crystal  space group  case  functional  result
HfPt2S3Se3  Cm  sheet, 3 layers  rVV10  directionally averaged hole effective mass (harmonic mean) 0.251 m₀
Co2AuCuN  P4/mmm  -  DFT-LDA  density of states N(E) averaged over approximately E_F ± 0.4 eV 0.942 states/eV per atom; spin polarization P close to the Fermi level -46.79 %; largest local spin magnetic moment μ_spin 0.978 μ_B
Cs2TaBr2I4  C2/m  (110) facet, film thickness 19.3 Å  DFT (PBEsol)  surface energy γ 0.1 J m⁻²
Sc5AsTe5  C2/m  (100) facet, film thickness 6.0 Å  DFT (PBEsol)  surface energy γ 1.1 J m⁻²